{"formula": "Si", "sg": "Ia-3", "expt.": "bulk modulus = 117 GPa (Si-III (bc8), pressure derivative fixed at 5, compression)", "xc": "modified Tersoff (force field)", "K0 [GPa]": 97}
{"formula": "VHf2TaO8", "sg": "Cmm2, No. 35", "xc": "SevenNet-0 (machine-learned potential)", "K0 [GPa]": 190}
{"formula": "Ag3Hg", "sg": "Pm-3m", "xc": "revPBE", "K0 [GPa]": 88}
{"formula": "LuInGa2O6", "sg": "R3, No. 146", "xc": "MACE-MPA-0 (machine-learned potential)", "K0 [GPa]": 176}